First-principles data

Calculations on transfer of the CH₃C(CH)C(CH₂)CH₃ ligand from adsorbed Ru(CH₃C(CH)C(CH₂)CH₃) to the Ru(10-11) surface, giving Ru* and CH₃C(CH)C(CH₂)CH₃* with RPBE//rev-vdW-DF2 (remark: this method puts whole depositions too far uphill) yield a surface reaction energy ΔE, each adsorbate in its own cell of -0.09 eV.